DFT results

We ran r²SCAN with independent particles and HSE06's gap, at long wavelengths on Be5Hg2Mg3F20 (I4_1/a) (gap: HSE06, wavelength: 589, thickness: 500) and found that its static refractive index in the independent-particle approximation is 1.50 and its Δn(ω→0) in the IPA is 0.004.
We ran DD-RSH-CAM with spin-orbit coupling on As5H3S4 (P1) and found that its calculated DD-RSH-CAM minimum direct gap minus fundamental gap is 0.27 eV.
When Mg3K2CsF9 (Cmcm) is calculated with r²SCAN+rVV10, the density ρ is 3.71 g/cc, the E_compound − E_competing phases is 22 meV atom⁻¹ and the cohesive energy is 4.65 eV atom⁻¹.
When the (132) surface of ScReN3 (Cmcm) is calculated with r2SCAN, the surface energy per unit area is 0.93 J m-2.
When Pb8Ti15MoO40 (Cm) is calculated with r²SCANh, the formation energy is -2.75 eV atom⁻¹.
When Au2TeCl6 (C2/m) is calculated with r²SCAN+rVV10, the formation energy is -0.47 eV atom⁻¹.
When LiSbO3 (Pnna) is calculated with HSE06, the calculated band gap E_g is 4.28 eV.
When SiSeS (P2_1/c) is calculated with DD-RSH-CAM with spin-orbit coupling, the calculated band gap E_g is 4.11 eV.
We ran r²SCAN+rVV10 on ZrSn2N4 (Imma) and found that its volume is 13.3 Å³/atom.
We ran r2SCAN on IrTh4CsSi11 (P-6m2) and found that its magnetic moment is 0.00 μB/atom.
We ran r2SCAN on the (100) surface of Sc2ZrO (Cmmm) and found that its surface energy per unit area is 1.30 J m-2.
When AlCdAsS (Pmn2_1) is calculated with r2SCAN, the ionisation energy of a hydrogen-like donor is 22.6 meV, the a_B* of a hydrogen-like donor is 31.9 Å and the total (electronic + ionic) dielectric constant ε_0 for screening of a point charge is 9.9.
We ran r²SCANh on CsNaIn2O4 (R-3m) and found that its calculated direct gap E_g^dir is 3.68 eV, its calculated electronic band gap E_g with SOC included is 3.61 eV and its density ρ is 6.44 g/cc.
We ran r2SCAN on GdCu18In8Ga9O36 (P-3m1) (remark: the magnetic order is undecided) and found that its magnetic moment is 0.10 μB/atom.
We ran HSE06 on RaGe2O5 (P-1) and found that its volume is 14.2 Å³/atom.
When PtRuNb3B4 (Pmmn) is calculated with PBEsol, the magnetic moment is 0.00 μB/atom.
When RbKVSeO5F (P21/c) is calculated with r2SCAN, the calculated band gap E_g is 3.58 eV.
When Ta2N (ditantalum nitride) (P-3m1) is calculated with r2SCAN, the density ρ is 15.58 g/cc, the cohesive energy is 7.81 eV atom⁻¹ and the DOS at the Fermi level is 0.374 per eV per atom. As measured, Ta2N (P63/mmc) has a cohesive energy of 7.98 eV per atom (atomization enthalpy at 298 K, thermochemical cycle). As measured, Ta2N (phase not stated) has a density of 15.42 g/cm³ (300 K).
When CuV2O6 (copper metavanadate) (P-1) is calculated with r2SCAN, the bulk modulus B is 39 GPa.
When Mg2Ca7Sb2Te6 (R-3m) is calculated with r²SCAN+rVV10, the formation energy is -1.42 eV atom⁻¹.
When GeSi2N4 (R-3) is calculated with r2SCAN, the modulus of rigidity (G) is 115 GPa and the Young's modulus E is 298 GPa.
When ScCuBa2O4 (P4/mmm) is calculated with HSE06, the volume is 17.0 Å³/atom.
When HgZn3Te4 (I-42m) is calculated with r²SCAN+rVV10, the volume is 29.6 Å³/atom.
We ran r²SCAN+rVV10 on ZnBe3Se4 (I-42m) and found that its magnetic moment is 0.00 μB/atom.